ordered InP0.75Sb0.25 in Pmm2
functional: LDA
average volume per atom: 27.0 A^3/atom

SrAuSi in Pmma
functional: PBEsol
bulk modulus B: 64 GPa

NaGaP2Se3S3 in P1
functional: PET-OMat-S+D3(BJ) (machine-learned potential)
average volume per atom: 22.4 A^3/atom

V4ZnC2P in P-6m2
functional: PET-OMAD-S (machine-learned potential)
heat of formation: -0.61 eV/atom

Ba2SrTe3 in P-3m1
functional: r2SCAN
remark: without LO-TO splitting
highest-frequency Γ mode without LO–TO splitting: 141 1/cm

MgAcGeBr in R-3m
functional: RS-DDH
theoretical direct gap Eg,dir: 1.783 eV

Li6NI3 in P-3m1
functional: HSE06
ρ: 3.681 g/cc
mean nearest-neighbour (NN) spacing: 2.469 angstrom
unit-cell parameter a: 4.002 angstrom
length of lattice vector c: 14.19 angstrom
average distance from the I site to its 6 nearest neighbors: 2.894 angstrom

K2LiAlH6 in Fm-3m, -0.8% biaxial strain in the (001) plane
functional: HSE06
theoretical band gap: 3.53 eV